Computed values

Calculations on a Ge dangling bond (backed by three Ge) with added F near the interface of GeO2 on Ge(001) (model 2) (depth in Ge = 2.3 Å, relative to interface 1) with r2SCAN (remark: one site in one model; shallow levels aren't counted; a lower structure may be missing) yield an equilibrium charge state for any Fermi level position in the Ge gap of 0.00 e.
Calculations on an O vacancy near the interface of HfO2 on Ge(001) (1.2 Å into the amorphous HfO2 from interface 1, the upper (001) face of Ge against HfO2, at a site bonded to 1 Ge + 1 Hf) with HISS (remark: one site in one model; shallow levels aren't counted; includes a wider rearrangement of the stack; the defect moves or rebonds away from this site; a lower structure may be missing) yield an equilibrium charge state for any Fermi level position in the Ge gap of 2 e.